formula  space group  theory  magnetic moment per atom [μ_B/atom]
Be₂Sn₂As₃P  #5  r²SCAN  0.00